formula & system & theory & remark & 200 °C forward rate constant, log10(k/s⁻¹) & 300 °C forward rate constant, log10(k/s⁻¹) & 400 °C forward rate constant, log10(k/s⁻¹) \\
\hline
CH3CH(CH3)OH* → CH3CH(CH2)OH* + H* on acac-precovered Rh(111) (1.9 acac/nm²) & 1.57 nm² cell, acac: acetylacetonate & harmonic transition-state theory on r²SCAN+rVV10//rev-vdW-DF2 & the same calculation in rev-vdW-DF2 missed its lab check on clean surfaces' barriers; the slab's lower magnetic state isn't used; may be too fast, as any rise to the separated fragments isn't counted & 5.9 & 7.1 & 7.9 \\